C12H12Br4CuN2 (P-1) was studied in rVV10 (remark: doubtful: a missing or small moment may come from starting with too little spin, or none), where its computed bandgap energy equals 0.0 eV.
Within HSE06, Sn3PbO8 (Pm) (+1% biaxial strain in the (001) plane) is found to have a computed bandgap energy of 1.7 eV.
CHI3 (P6_3, no. 173) (3 GPa) was studied in GLLB-SC, where its computed bandgap energy equals 2.8 eV.
Zr2HfSTe5 (Cm, no. 8) ((001) in-plane biaxial strain of +0.5%) was studied in LDA, where its computed bandgap energy equals 0.0 eV.
Within GW (G0W0@r²SCAN), ordered Ga0.5Al0.5As (Pmc2_1, no. 26) is found to have a computed bandgap energy of 1.8 eV.
Within RS-DDH, LiAgCrO4 (I-4) is found to have a computed bandgap energy of 4.0 eV.
Within PBEsol, Zr2N (I4_1/amd, no. 141) is found to have a computed bandgap energy of 0.0 eV.
Ni11Hf9 (I4/m, no. 87) (4 GPa) was studied in HSE12s, where its computed bandgap energy equals 0.0 eV.
Within SCAN+rVV10, bismuth oxytelluride (Bi2O2Te) (I4/mmm, no. 139) ((100) in-plane biaxial strain of +1.6%) is found to have a computed bandgap energy of 0.0 eV.
Cu2Pt3Ba (P6/mmm, no. 191) (uniaxial strain ∥ [0001]: -1.2%) was studied in mBEEF, where its computed bandgap energy equals 0.0 eV.
Within LDA, Si6CSn4Ge (P1) is found to have a computed bandgap energy of 0.0 eV.
A freestanding sheet of ordered HfS1.5Se0.5 was studied in HSE06, where its computed bandgap energy equals 1.7 eV.
Cu2Cr4CN (Pmm2, no. 25) (uniaxial strain ∥ [001]: -1.5%) was studied in r2SCAN (remark: doubtful), where its computed bandgap energy equals 0.0 eV.
Ag2Au6InSb (C2) was studied in OFR2, where its computed bandgap energy equals 0.0 eV.
CdUSr2O6 (Fm-3m, no. 225) was studied in HSE06, where its computed bandgap energy equals 3.6 eV.
PtSnZrS6 (P-31c, no. 163) was studied in HSE06, where its computed bandgap energy equals 2.1 eV.
ordered NbMo2.5W2.5 (P2/c, no. 13) (+1% biaxial strain in (001), no Poisson relaxation) was studied in HISS, where its computed bandgap energy equals 0.0 eV.
Al5NiRu5Nb (I-4m2, no. 119) was studied in MS0, where its computed bandgap energy equals 0.0 eV.
Within PBEsol, Sn3Cu6AuNi2 (Imm2, no. 44) (20 GPa) is found to have a computed bandgap energy of 0.0 eV.
Within B1WC, VS2H (R3m, no. 160) (uniaxial strain ∥ [1-100]: +2%) is found to have a computed bandgap energy of 1.8 eV.
Sn4B2TeSe (P-6m2, no. 187) (in the unit cell of Sn4C2TeSe) was studied in HSE12, where its computed bandgap energy equals 0.0 eV.
Ga3Np (P4/mmm, no. 123) (uniaxial strain ∥ [110]: +2.25%) was studied in HSEsol (remark: not the ground state), where its computed bandgap energy equals 0.0 eV.
Within r2SCAN, Cu2Co7Y3 (R-3m, no. 166) (in the unit cell of Y3Co7Pt2) is found to have a computed bandgap energy of 0.0 eV.
InMn2Ti (P4/mmm, no. 123) (in the unit cell of TiMn2Al) was studied in WC, where its computed bandgap energy equals 0.0 eV.